ordered Rb₀.₅Na₀.₅HCl₂ (I422) by DFT (PBEsol) => energy of formation -1.25 eV/atom
CuCoWTi (Pmmm) by r2SCAN meta-GGA => density of states within about 0.2 eV of the Fermi level 0.836 states/eV per atom, mean Fermi velocity 3.929 10⁵ m/s
Pd₅CuV₂ (I4/mmm) by SevenNet-0 (machine-learned potential) => transverse speed of sound in a polycrystal 2.146 km/s, elastic Debye temperature 295.3 K
LiCsGeF₆ (P312), +3% biaxial strain in the (0001) plane by optB88-vdW => calculated band gap 5.52 eV
ZnNiLa₂ (Amm2) by r²SCAN+rVV10 => density of states within about 0.2 eV of the Fermi level 0.900 states/eV per atom, mean Fermi velocity 2.508 10⁵ m/s
ordered LaPtSb₀.₅As₀.₅ (C2/m) by DFT (PBEsol) => density of states within about 0.4 eV of the Fermi level 0.396 states/eV per atom, shear modulus (Hill average) 39.32 GPa, Young's modulus (Hill average) 104.6 GPa, highest zone-centre vibration of the computed cell 218.2 cm⁻¹, Poisson's ratio (Hill average) 0.330, longitudinal speed of sound in a polycrystal 3.878 km/s
ScAlN2 (R3m), at 4 GPa by DFT (PBEsol) (remark: doubtful) => hole mass (harmonic mean over directions) 2.248 m_e
InCuGe₂O₆ (R3) by SevenNet-0 (machine-learned potential) => volume 10.7 Å³/atom
ordered In₀.₂Ga₀.₈As₀.₈Sb₀.₂ (Imm2) by PET-MAD-S 1.6 (machine-learned potential) => shear modulus (Hill average) 34.94 GPa, Young's modulus (Hill average) 87.32 GPa, Poisson's ratio (Hill average) 0.249, Vickers hardness (empirical estimate) 5.277 GPa, longitudinal speed of sound in a polycrystal 4.405 km/s, transverse speed of sound in a polycrystal 2.545 km/s
Al₄N₂PSb (Pm), +1% uniaxial strain along [001] by r2SCAN meta-GGA => volume 16.3 Å³/atom
ordered Cd₀.₄Mg₀.₆S₀.₂Se₀.₈ (R3m) by r2SCAN meta-GGA => energy of formation -1.20 eV/atom
SnAg₂MgS₄ (P-42m), -3% biaxial strain in the (001) plane, other dimensions held by rVV10 => calculated smallest direct gap 0.394 eV
BaBi2ZrO6 (R-3), at 1.5 GPa by PET-OMat-S (machine-learned potential) => volume 17.6 Å³/atom
AuPS2 (Pm), -1% biaxial strain in the (100) plane by PET-MAD-S 1.6+D3(BJ) (machine-learned potential) (remark: without LO-TO splitting) => top optical phonon 562 cm-1
InCr₂B (P6₃/mmc) by HSE06 hybrid DFT (remark: doubtful) => volume 14.7 Å³/atom
Ti₂SiC (P4/mmm), +1% uniaxial strain along [100] by SevenNet-l3i5 (machine-learned potential) => lowest optical phonon at the zone centre (negative if imaginary) -201.1 cm⁻¹